First-principles data

r2SCAN+rVV10 gives Sn₃Bi₂Sb₆ (#166) a number of 6p electrons per bismuth atom in filled states of 3.1, a DOS-weighted average of E − EF over occupied Bi 6p states of -2.85 eV, a number of 5s electrons per antimony atom in filled states of 1.7, a DOS-weighted average of E − EF over occupied Sb 5s states of -9.49 eV, a number of 5p electrons per antimony atom in filled states of 3.3 and a DOS-weighted average of E − EF over occupied Sb 5p states of -3.31 eV. r2SCAN predicts that YPd₃In₂ (#62) has a number of 5p electrons per indium atom in filled states of 2.2 and a DOS-weighted average of E − EF over occupied In 5p states of -3.17 eV. r2SCAN gives BaPt₂GeBi (#11) a number of 4p electrons per germanium atom in filled states of 3.0, a DOS-weighted average of E − EF over occupied Ge 4p states of -3.66 eV, a number of 6s electrons per bismuth atom in filled states of 1.8, a DOS-weighted average of E − EF over occupied Bi 6s states of -11.10 eV, a number of 6p electrons per bismuth atom in filled states of 3.4 and a DOS-weighted average of E − EF over occupied Bi 6p states of -3.31 eV. r2SCAN predicts that HfZr₆Zn (#200) has a number of 5d electrons per hafnium atom in filled states of 3.0, a DOS-weighted average of E − EF over occupied Hf 5d states of -1.21 eV, a number of 4d electrons per zirconium atom in filled states of 3.2, a DOS-weighted average of E − EF over occupied Zr 4d states of -1.19 eV, a number of 3d electrons per zinc atom in filled states of 9.9 and a DOS-weighted average of E − EF over occupied Zn 3d states of -6.78 eV. r2SCAN gives Y₃PdSi₂ (#62) a number of 4d electrons per yttrium atom in filled states of 2.0, a DOS-weighted average of E − EF over occupied Y 4d states of -2.16 eV, a number of 4d electrons per palladium atom in filled states of 9.2, a DOS-weighted average of E − EF over occupied Pd 4d states of -3.95 eV, a number of 3p electrons per silicon atom in filled states of 3.3 and a DOS-weighted average of E − EF over occupied Si 3p states of -2.22 eV. r2SCAN gives CaAlGe (#187) a number of 3p electrons per aluminum atom in filled states of 2.5, a DOS-weighted average of E − EF over occupied Al 3p states of -3.59 eV, a number of 4s electrons per germanium atom in filled states of 1.3, a DOS-weighted average of E − EF over occupied Ge 4s states of -9.59 eV, a number of 4p electrons per germanium atom in filled states of 3.6 and a DOS-weighted average of E − EF over occupied Ge 4p states of -3.25 eV. r2SCAN predicts that K₄Ag₃F₁₀ (#139) has a number of 3p electrons per potassium atom in filled states of 6.0, a DOS-weighted average of E − EF over occupied K 3p states of -12.39 eV, a number of 4d electrons per silver atom in filled states of 9.3, a DOS-weighted average of E − EF over occupied Ag 4d states of -2.97 eV, a number of 2p electrons per fluorine atom in filled states of 5.7 and a DOS-weighted average of E − EF over occupied F 2p states of -3.80 eV. r2SCAN gives MgPtIn (#189) a number of 5d electrons per platinum atom in filled states of 9.3, a DOS-weighted average of E − EF over occupied Pt 5d states of -3.43 eV, a number of 5s electrons per indium atom in filled states of 1.4, a DOS-weighted average of E − EF over occupied In 5s states of -5.82 eV, a number of 5p electrons per indium atom in filled states of 2.4 and a DOS-weighted average of E − EF over occupied In 5p states of -3.49 eV. r2SCAN gives ZnZr₄N₂S (#187) a number of 3p electrons per sulfur atom in filled states of 4.6 and a DOS-weighted average of E − EF over occupied S 3p states of -5.62 eV. r2SCAN+rVV10 gives Rb3Cu3P2 (R-3m) a number of 4p electrons per rubidium atom in filled states of 6.0, a rubidium 4p band centre (filled states only, valence band top at zero) of -11.89 eV, a number of 3d electrons per copper atom in filled states of 9.8, a copper 3d band centre (filled states only, valence band top at zero) of -2.01 eV, a number of 3p electrons per phosphorus atom in filled states of 4.5 and a phosphorus 3p band centre (filled states only, valence band top at zero) of -2.00 eV. r2SCAN+U+rVV10 predicts that MnSO₄·5H₂O (#2) has a number of 3d electrons per manganese atom in filled states of 5.2, a manganese 3d band centre (filled states only, valence band top at zero) of -2.09 eV, a number of 1s electrons per hydrogen atom in filled states of 0.4, a hydrogen 1s band centre (filled states only, valence band top at zero) of -8.35 eV, a number of 3p electrons per sulfur atom in filled states of 1.2 and a sulfur 3p band centre (filled states only, valence band top at zero) of -7.56 eV. r2SCAN+rVV10 predicts that C₁₀H₁₂N₂O₅ (#4) has a number of 2p electrons per nitrogen atom in filled states of 3.5 and a nitrogen 2p band centre (filled states only, valence band top at zero) of -5.65 eV. r2SCAN predicts that Ca₂Zn₂Al (#71) has a number of 3d electrons per zinc atom in filled states of 10, a DOS-weighted average of E − EF over occupied Zn 3d states of -7.45 eV, a number of 3p electrons per aluminum atom in filled states of 3.7 and a DOS-weighted average of E − EF over occupied Al 3p states of -2.03 eV. r2SCAN+rVV10 predicts that K6H2I3Br (C2/m) has a number of 3p electrons per potassium atom in filled states of 6.0, a potassium 3p band centre (filled states only, valence band top at zero) of -13.01 eV, a number of 1s electrons per hydrogen atom in filled states of 1.6, a hydrogen 1s band centre (filled states only, valence band top at zero) of -0.13 eV, a number of 5p electrons per iodine atom in filled states of 5.7 and an iodine 5p band centre (filled states only, valence band top at zero) of -1.27 eV. r2SCAN+rVV10 predicts that CsGdZnPo₃ (#63) has a number of 3d electrons per zinc atom in filled states of 10, a zinc 3d band centre (filled states only, valence band top at zero) of -7.10 eV, a number of 6p electrons per polonium atom in filled states of 4.8 and a polonium 6p band centre (filled states only, valence band top at zero) of -1.91 eV. r2SCAN gives Sc₈Ge₃PS₄ (#166) a number of 3p electrons per phosphorus atom in filled states of 4.1, a DOS-weighted average of E − EF over occupied P 3p states of -3.20 eV, a number of 3p electrons per sulfur atom in filled states of 4.8 and a DOS-weighted average of E − EF over occupied S 3p states of -4.90 eV. r2SCAN+rVV10 predicts that Ba₈SbP₃I₄ (#166) has a number of 5p electrons per barium atom in filled states of 6.0, a barium 5p band centre (filled states only, valence band top at zero) of -12.96 eV, a number of 5s electrons per antimony atom in filled states of 1.8, an antimony 5s band centre (filled states only, valence band top at zero) of -7.16 eV, a number of 5p electrons per antimony atom in filled states of 5.0 and an antimony 5p band centre (filled states only, valence band top at zero) of -0.32 eV. r2SCAN predicts that La₂Ag₄Zn₃In (#115) has a number of 5d electrons per lanthanum atom in filled states of 2.3, a DOS-weighted average of E − EF over occupied La 5d states of -1.97 eV, a number of 4f electrons per lanthanum atom in filled states of 0.2, a DOS-weighted average of E − EF over occupied La 4f states of -1.48 eV, a number of 4d electrons per silver atom in filled states of 9.8 and a DOS-weighted average of E − EF over occupied Ag 4d states of -5.14 eV. r2SCAN predicts that LaAu2InSn (P4/nmm) has a number of 5s electrons per indium atom in filled states of 1.2, a DOS-weighted average of E − EF over occupied In 5s states of -5.79 eV, a number of 5p electrons per indium atom in filled states of 2.3, a DOS-weighted average of E − EF over occupied In 5p states of -3.03 eV, a number of 5s electrons per tin atom in filled states of 1.5 and a DOS-weighted average of E − EF over occupied Sn 5s states of -7.82 eV. r2SCAN predicts that Y₃Mg₇Pt₄ (#12) has a number of 4d electrons per yttrium atom in filled states of 2.2, a DOS-weighted average of E − EF over occupied Y 4d states of -2.39 eV, a number of 5d electrons per platinum atom in filled states of 9.3 and a DOS-weighted average of E − EF over occupied Pt 5d states of -3.50 eV. r2SCAN gives CaLaAlO₄ (#107) a number of 2p electrons per oxygen atom in filled states of 5.1 and an oxygen 2p band centre (filled states only, valence band top at zero) of -1.99 eV. r2SCAN gives AcO(NO3) (Pmmn) a number of 6d electrons per actinium atom in filled states of 1.1, an actinium 6d band centre (filled states only, valence band top at zero) of -2.31 eV, a number of 5f electrons per actinium atom in filled states of 0.4, an actinium 5f band centre (filled states only, valence band top at zero) of -1.89 eV, a number of 2p electrons per nitrogen atom in filled states of 1.8 and a nitrogen 2p band centre (filled states only, valence band top at zero) of -8.54 eV. r2SCAN gives Pd₄Cu₅Sb (#2) a number of 5p electrons per antimony atom in filled states of 3.4 and a DOS-weighted average of E − EF over occupied Sb 5p states of -5.03 eV. r2SCAN gives HfZr₆Bi₂ (#189) a number of 5d electrons per hafnium atom in filled states of 3.3, a DOS-weighted average of E − EF over occupied Hf 5d states of -1.64 eV, a number of 4d electrons per zirconium atom in filled states of 3.1, a DOS-weighted average of E − EF over occupied Zr 4d states of -1.68 eV, a number of 6s electrons per bismuth atom in filled states of 1.6 and a DOS-weighted average of E − EF over occupied Bi 6s states of -11.84 eV.